{"formula": "BaTeSe2", "sg": "P4mm", "case": "-2% biaxial strain parallel to (001)", "xc": "DFT (r2SCAN)", "strain component in the direction normal to (001) [%]": 0.778}
{"formula": "TiRh2Al3", "sg": "P4/mmm", "case": "+1.5% biaxial strain in the (001) plane", "xc": "DFT (r2SCAN)", "strain component in the direction normal to (001) [%]": -1.690}
{"formula": "intermetallic FeCd2Ag", "sg": "P4/mmm", "case": "+2% biaxial strain parallel to (001)", "xc": "DFT (PBEsol)", "strain component in the direction normal to (001) [%]": -3.148}
{"formula": "Sc2InAlN4", "sg": "P4mm", "case": "+1.5% biaxial strain in the (001) plane", "xc": "hybrid DFT (HSE06)", "strain component in the direction normal to (001) [%]": -1.119}
{"formula": "intermetallic WPd2Ag", "sg": "P4/mmm", "case": "+0.75% biaxial strain parallel to (001)", "xc": "DFT (r2SCAN)", "strain component in the direction normal to (001) [%]": -0.788}
{"formula": "silver cadmium gallium telluride (AgCd2GaTe4)", "sg": "I-42m", "case": "-0.5% biaxial strain parallel to (001)", "xc": "hybrid DFT (HSE06)", "strain component in the direction normal to (001) [%]": 0.635}
{"formula": "infinite-layer CuSrO2", "sg": "P4/mmm", "case": "+1.6% biaxial strain parallel to (001)", "xc": "DFT (r2SCAN)", "strain component in the direction normal to (001) [%]": -0.819}
{"formula": "ScAlN2", "sg": "P-4m2", "case": "-2% biaxial strain in the (001) plane", "xc": "DFT (r2SCAN)", "strain component in the direction normal to (001) [%]": 2.300}